When ordered Sc₀.₅Al₀.₅N in C2/m is calculated with PBEsol, the minimum first-shell coordination distance d_min of N is 2.052 Å and the longest center-to-vertex distance in the N coordination polyhedron is 2.246 Å.